Task: estimate the rev-vdW-DF2 result for an adlayer of atomic Cl on Si-terminated PtSi(011) (axes b < a < c) (slab area 1.58 × 10⁻¹⁴ cm² per cell) (remark: not checked against measurements; the surface itself rearranges).
Answer: adlayer formation energy per adsorbate at 10.1/nm², with gas-phase Cl₂ as the reference state -1.72 eV

Task: estimate the optB88-vdW//rev-vdW-DF2 result for NH₂-covered Si-terminated tetragonal MoSi₂(112) (slab area 1.24 × 10⁻¹⁴ cm² per cell) (remark: not checked against measurements; the surface itself rearranges; at best metastable in rev-vdW-DF2).
Answer: E_f per adsorbate at 16.9 nm⁻² (average, referenced to NH₃(g) and H₂(g)) -0.14 eV and E_f per adsorbate at 17.7 nm⁻² (average, referenced to NH₃(g) and H₂(g)) -0.04 eV

Task: estimate the optB88-vdW//rev-vdW-DF2 result for an adlayer of SiH3 on Si-terminated ZrSi2(021) (axes c < a < b) (0.92 nm² cell) (remark: not checked against measurements; at best metastable in rev-vdW-DF2).
Answer: E_f per adsorbate at 8.7 nm⁻² (average, referenced to SiH₄(g) and H₂(g)) -0.22 eV and E_f per adsorbate at 9.8 nm⁻² (average, referenced to SiH₄(g) and H₂(g)) -0.02 eV

Q: What does r2SCAN+rVV10//rev-vdW-DF2 give for an adlayer of WCp on Si-terminated tetragonal WSi2(112) (slab area 1.24 × 10⁻¹⁴ cm² per cell) (remark: not checked against measurements; at best metastable in rev-vdW-DF2; a forced packing, past saturation)?
A: The average formation energy per adsorbate with respect to solid W, CH₄ gas and H₂ gas, 4.8 adsorbates/nm² is 6.14 eV.

Task: estimate the optB88-vdW//rev-vdW-DF2 result for an adlayer of CH3C on Si-terminated CoSi2(111) (1.12 nm² cell) (remark: not checked against measurements).
Answer: E_f per adsorbate at 0.9 nm⁻² (average, referenced to CH₄(g) and H₂(g)) 2.40 eV

Task: estimate the optB88-vdW//rev-vdW-DF2 result for atomic Rh adlayer on Al/Rh-terminated RhAl(110) (slab area 1.01 × 10⁻¹⁴ cm² per cell) (remark: not checked against measurements; lies above a mixture of thinner and denser layers in rev-vdW-DF2).
Answer: average formation energy per adsorbate at a coverage of 4.0 nm⁻², relative to bulk Rh 0.77 eV, average formation energy per adsorbate at a coverage of 5.9 nm⁻², relative to bulk Rh 0.73 eV, average formation energy per adsorbate at a coverage of 7.9 nm⁻², relative to bulk Rh 0.58 eV, average formation energy per adsorbate at a coverage of 9.9 nm⁻², relative to bulk Rh 0.49 eV, average formation energy per adsorbate at a coverage of 11.9 nm⁻², relative to bulk Rh 0.40 eV and average formation energy per adsorbate at a coverage of 13.8 nm⁻², relative to bulk Rh 0.31 eV

Task: estimate the RPBE//rev-vdW-DF2 result for CH on NiSi(111) with mixed Ni/Si termination (slab area 1.16 × 10⁻¹⁴ cm² per cell) (remark: not checked against measurements).
Answer: E_f per adsorbate at 0.9 nm⁻² (average, referenced to CH₄(g) and H₂(g)) 1.30 eV, E_f per adsorbate at 3.5 nm⁻² (average, referenced to CH₄(g) and H₂(g)) 1.45 eV and E_f per adsorbate at 5.2 nm⁻² (average, referenced to CH₄(g) and H₂(g)) 1.46 eV

Q: What does rev-vdW-DF2 give for BH overlayer on Ni(111) (slab area 0.85 × 10⁻¹⁴ cm² per cell) (remark: not checked against measurements)?
A: The E_f per adsorbate at 1.2 nm⁻² (average, referenced to BH₃(g) and H₂(g)) is -1.49 eV, the E_f per adsorbate at 4.7 nm⁻² (average, referenced to BH₃(g) and H₂(g)) is -1.55 eV, the E_f per adsorbate at 7.1 nm⁻² (average, referenced to BH₃(g) and H₂(g)) is -1.56 eV, the E_f per adsorbate at 9.4 nm⁻² (average, referenced to BH₃(g) and H₂(g)) is -1.58 eV, the E_f per adsorbate at 11.8 nm⁻² (average, referenced to BH₃(g) and H₂(g)) is -1.55 eV and the E_f per adsorbate at 14.2 nm⁻² (average, referenced to BH₃(g) and H₂(g)) is -1.49 eV.

Q: What does r2SCAN+rVV10//rev-vdW-DF2 give for an adlayer of acac on Al-terminated θ-CuAl2(001) (1.46 nm² cell, acac: acetylacetonate) (remark: not checked against measurements; the surface itself rearranges)?
A: The mean formation energy per adsorbate at 4.1 per nm², referenced to CH₄(g), H₂O(g) and H₂(g) is 3.88 eV.

Q: What does rev-vdW-DF2 give for atomic oxygen adsorbed as a layer on Ru(0001) (slab area 1.02 × 10⁻¹⁴ cm² per cell)?
A: The adlayer formation energy per adsorbate at 13.8/nm², with gas-phase O₂ as the reference state is -2.41 eV and the adlayer formation energy per adsorbate at 15.7/nm², with gas-phase O₂ as the reference state is -2.28 eV.

Task: estimate the optB88-vdW//rev-vdW-DF2 result for an adlayer of atomic F on Al/Co-terminated CoAl(110) (0.91 nm² cell) (remark: not checked against measurements; lies above a mixture of thinner and denser layers in rev-vdW-DF2).
Answer: adlayer formation energy per adsorbate at 6.6/nm², with gas-phase F₂ as the reference state -3.78 eV

Q: What does rev-vdW-DF2 give for the Mo/N-terminated (001) surface of β-phase Mo₂N with a layer of adsorbed I atoms (slab area 1.08 × 10⁻¹⁴ cm² per cell) (remark: not checked against measurements)?
A: The adlayer formation energy per adsorbate at 6.5/nm², with gas-phase I2 as the reference state is -2.14 eV.

Task: estimate the rev-vdW-DF2 result for O/ScSi(010) (adatom layer, Sc/Si-terminated surface, c < a < b) (slab area 1.16 × 10⁻¹⁴ cm² per cell) (remark: not checked against measurements; the program warned about an electronic state).
Answer: adlayer formation energy per adsorbate at 0.9/nm², with gas-phase O₂ as the reference state -4.00 eV

Task: estimate the r2SCAN+rVV10//rev-vdW-DF2 result for Ir adatoms on Ir(211) (slab area 1.09 × 10⁻¹⁴ cm² per cell) (remark: not checked against measurements; lies above a mixture of thinner and denser layers in rev-vdW-DF2).
Answer: average formation energy per adsorbate at a coverage of 3.7 nm⁻², relative to bulk Ir 0.17 eV, average formation energy per adsorbate at a coverage of 9.1 nm⁻², relative to bulk Ir 0.10 eV, average formation energy per adsorbate at a coverage of 12.8 nm⁻², relative to bulk Ir 0.09 eV and average formation energy per adsorbate at a coverage of 14.6 nm⁻², relative to bulk Ir 0.07 eV

Task: estimate the optB88-vdW//rev-vdW-DF2 result for an adlayer of atomic I on Si-terminated IrSi(011) (axes b < a < c) (1.57 nm² cell) (remark: not checked against measurements).
Answer: adlayer formation energy per adsorbate at 10.2/nm², with gas-phase I2 as the reference state -0.96 eV

Task: estimate the rev-vdW-DF2 result for MeC(NMe)2 adsorbed on the Co/Si-terminated CoSi(100) surface (1.56 nm² cell, Me-amd: N,N'-dimethylacetamidinate) (remark: not checked against measurements; at best metastable in rev-vdW-DF2; a forced packing, past saturation).
Answer: mean formation energy per adsorbate at 4.5 per nm², referenced to CH₄(g), NH₃(g) and H₂(g) 3.72 eV

Task: estimate the optB88-vdW//rev-vdW-DF2 result for atomic fluorine on Al-terminated gamma-TiAl(110) (slab area 1.37 × 10⁻¹⁴ cm² per cell) (remark: not checked against measurements; lies above a mixture of thinner and denser layers in rev-vdW-DF2).
Answer: adlayer formation energy per adsorbate at 4.4/nm², with gas-phase F₂ as the reference state -4.48 eV

Q: What does RPBE//rev-vdW-DF2 give for an adlayer of CN on Si-terminated NiSi2(111) (1.15 nm² cell) (remark: not checked against measurements; the surface itself rearranges; at best metastable in rev-vdW-DF2; lies above a mixture of thinner and denser layers in rev-vdW-DF2)?
A: The mean formation energy per adsorbate at 9.5 per nm², referenced to CH₄(g), NH₃(g) and H₂(g) is 3.37 eV.

Q: What does r2SCAN+rVV10//rev-vdW-DF2 give for the (110) facet of IrAl, Al/Ir-terminated, with adsorbed Al atoms (slab area 1.02 × 10⁻¹⁴ cm² per cell) (remark: not checked against measurements; lies above a mixture of thinner and denser layers in rev-vdW-DF2)?
A: The average formation energy per adsorbate at a coverage of 5.9 nm⁻², relative to bulk Al is -0.61 eV and the average formation energy per adsorbate at a coverage of 7.8 nm⁻², relative to bulk Al is -0.55 eV.

Task: estimate the RPBE//rev-vdW-DF2 result for atomic aluminum adsorbed as a layer on Cu(111) (slab area 0.9 × 10⁻¹⁴ cm² per cell) (remark: not checked against measurements).
Answer: average formation energy per adsorbate at a coverage of 1.1 nm⁻², relative to bulk Al 0.49 eV, average formation energy per adsorbate at a coverage of 13.3 nm⁻², relative to bulk Al -0.24 eV, average formation energy per adsorbate at a coverage of 15.5 nm⁻², relative to bulk Al -0.15 eV and average formation energy per adsorbate at a coverage of 17.7 nm⁻², relative to bulk Al -0.06 eV

Q: What does optB88-vdW//rev-vdW-DF2 give for atomic H adlayer on Si-terminated Mo₅Si₃(110) (slab area 1.01 × 10⁻¹⁴ cm² per cell) (remark: not checked against measurements)?
A: The adlayer formation energy per adsorbate at 13.9/nm², with gas-phase H₂ as the reference state is -0.16 eV, the adlayer formation energy per adsorbate at 15.9/nm², with gas-phase H₂ as the reference state is -0.12 eV, the adlayer formation energy per adsorbate at 19.9/nm², with gas-phase H₂ as the reference state is -0.05 eV and the adlayer formation energy per adsorbate at 23.9/nm², with gas-phase H₂ as the reference state is 0.04 eV.

Task: estimate the optB88-vdW//rev-vdW-DF2 result for an adlayer of TaCp on Si-terminated TaSi2(10-12) (slab area 1.53 × 10⁻¹⁴ cm² per cell) (remark: not checked against measurements).
Answer: average formation energy per adsorbate with respect to solid Ta, CH₄ gas and H₂ gas, 0.7 adsorbates/nm² 3.64 eV and average formation energy per adsorbate with respect to solid Ta, CH₄ gas and H₂ gas, 1.3 adsorbates/nm² 3.66 eV

Task: estimate the RPBE//rev-vdW-DF2 result for the CH₃O overlayer on C54 TiSi₂(131) (mixed Si/Ti termination, a < b < c) (slab area 1.11 × 10⁻¹⁴ cm² per cell) (remark: not checked against measurements).
Answer: mean formation energy per adsorbate at 0.9 per nm², referenced to CH₄(g), H₂O(g) and H₂(g) -0.09 eV, mean formation energy per adsorbate at 2.7 per nm², referenced to CH₄(g), H₂O(g) and H₂(g) -0.08 eV, mean formation energy per adsorbate at 5.4 per nm², referenced to CH₄(g), H₂O(g) and H₂(g) 0.43 eV, mean formation energy per adsorbate at 6.3 per nm², referenced to CH₄(g), H₂O(g) and H₂(g) 0.56 eV, mean formation energy per adsorbate at 9.0 per nm², referenced to CH₄(g), H₂O(g) and H₂(g) 0.90 eV and mean formation energy per adsorbate at 10.0 per nm², referenced to CH₄(g), H₂O(g) and H₂(g) 1.16 eV

Q: What does optB88-vdW//rev-vdW-DF2 give for an adlayer of atomic O on Al-terminated Al3Ta(110) (1.4 nm² cell) (remark: not checked against measurements)?
A: The adlayer formation energy per adsorbate at 0.7/nm², with gas-phase O₂ as the reference state is -4.11 eV.